Computed values

- methylated amorphous SiO$_{2}$ as a model for SiOCH, with 2.8 Si–CH$_{3}$ nm⁻² and 1.4 OH nm⁻², reaction Ru(tmm)(CO)3 → Ru(tmm)(CO)2* + CO (Ru(tmm)(CO)3 = tricarbonyl(trimethylenemethane)ruthenium) at a full inhibitor layer of butyl(dimethylamino)dimethylsilane (bound by SiMe2(nBu)(NMe2) + H* → SiC6H15* + C2H7N; 0.7 per nm²), 1.45 nm² cell, gas at 10 Pa: transition-state theory on ωB97M-V//r²SCAN+rVV10 (remark: not checked against measurements; one patch of a glass that a learned potential made; the slab may have a lower form; with estimated vibrations) Arrhenius activation energy of the gaseous product's desorption step, 250 °C 0.21 eV, base-10 logarithm of the product desorption rate constant in s⁻¹ at 250 °C 12.0
- InGaZnO$_{4}$ (indium gallium zinc oxide) (P2/m, #10), point defect N$_\text{i}$, Ga and Zn ordered in rows, charge 0, C1 but nearly Cs symmetry: PBEsol at r²SCAN's lattice N–O bond length at the defect 1.339 angstrom